Computed values

We ran r2SCAN+rVV10 on a film of Pd(001) on Pt2Si(112) and found that its W_sep is 3.66 J/m^2, its W_adh (upper limit 2 × metal surface energy) is 3.66 J/m^2, its Young contact angle θY is 42 ° and its vertical distance across the interface is 1.90 Å.
When NiSi2(110) [Fm-3m] covered by YScO3(100) [Pnma] is calculated with r2SCAN+rVV10 (remark: an idealized interface; this method failed its lab check), the inverse areal capacitance of the interface with ions held fixed is 0.5 m²/F and the interface contribution to EOT (frozen ions) is 0.2 Å.
When Ru(10-10) [P6_3/mmc] covered by VP(10-10) [P6_3/mmc] is calculated with r2SCAN+rVV10, the W_sep is 4.30 J/m^2, the shortest interatomic distance across the interface is 2.21 Å and the work function difference (VP minus Ru) is 0.01 eV.
When MgRh2O4(110) [Fd-3m] covered by BiInO3(010) [Pna2_1] is calculated with r2SCAN+rVV10, the W_sep is 2.59 J/m^2, the shortest interatomic distance across the interface is 1.97 Å and the interface dipole (ID) is -0.32 eV.
We ran r2SCAN+rVV10 on SiO2(101) [P4_12_12] covered by Re(0001) [P6_3/mmc] and found that its shortest interatomic distance across the interface is 2.08 Å and its interface dipole (ID) is -2.00 eV.
We ran r2SCAN+rVV10 on BaTiO3(100) [P4mm] covered by ErSb(100) [Fm-3m] and found that its shortest interatomic distance across the interface is 2.10 Å and its interface dipole (ID) is -0.11 eV.
When 4H-SiC(0001)/TiC(111) heterointerface with P atoms occupying Si sites (3.05×10¹⁴ cm⁻²) is calculated with r2SCAN (remark: a lone dopant may differ; an idealized interface; this method failed its lab check on Si and Ge), the Schottky barrier height change for electrons relative to the clean interface is -0.35 eV.
When Zr6FeAl2 on Si(001) is calculated with r2SCAN, the interface energy is -0.63 J/m^2.
When BP(111)B [F-43m] on an InVO4(010) [Cmcm] substrate is calculated with r2SCAN+rVV10 with HSE06 band edges, the hole barrier from BP into InVO4 is 2.57 eV and the electron barrier from InVO4 into BP is -0.13 eV.
We ran r2SCAN+rVV10 with HSE06 band edges on a film of K(110) on TiO2-terminated SrTiO3(001) and found that its Schottky barrier to the conduction band is -0.11 eV.
We ran a dielectric-dependent hybrid + SOC on the junction between KTaO3 and SrxPb1−xHfO3 (x = 0.5), strained to Sr0.5Pb0.5HfO3 (001) (remark: this method failed a lab check: barrier for electrons) and found that its electron barrier from KTaO3 into Sr0.5Pb0.5HfO3 is 1.466 eV.
We ran r2SCAN+rVV10 on a film of Au(001) on MoSi-terminated Mo3Si(001) and found that its W_sep is 2.98 J/m^2, its W_adh (upper limit 2 × metal surface energy) is 2.79 J/m^2, its Young contact angle θY is 0 ° and its vertical distance across the interface is 2.13 Å.
When the Sr2Ru3O10(10-1) [C2/m]/NaInS2(10-14) [R-3m] contact is calculated with r2SCAN+rVV10 with HSE06 band edges (remark: this method failed a lab check: a barrier's change between two metals on one substrate), the Schottky barrier to the conduction band is 1.77 eV and the Schottky barrier to the valence band is 1.03 eV.
We ran r2SCAN on RhGe on AlGaN2(000-1) and found that its interface energy is 1.93 J/m^2.
We ran r2SCAN with HSE06 band edges on ZrZn on H-terminated diamond(001) (remark: this method failed its lab check) and found that its Schottky barrier to the conduction band is 4.89 eV and its Schottky barrier to the valence band is 0.41 eV.
When the junction between KxNa1−xNbO3 (x = 0.5) and BaHfxTi1−xO3 (x = 0.75), strained to PrScO3 (001) is calculated with a dielectric-dependent hybrid + SOC, the hole barrier from K0.5Na0.5NbO3 into BaHf0.75Ti0.25O3 is 0.447 eV, the computed Eg(K0.5Na0.5NbO3) is 2.875 eV and the computed Eg(BaHf0.75Ti0.25O3) is 4.534 eV.